First-principles data

[r2SCAN+rVV10] HfSiTe (P4/nmm): formation energy per atom = -0.81 eV per atom
[r2SCAN+U] KMnO2 (Pmmn): formation energy per atom = -1.95 eV per atom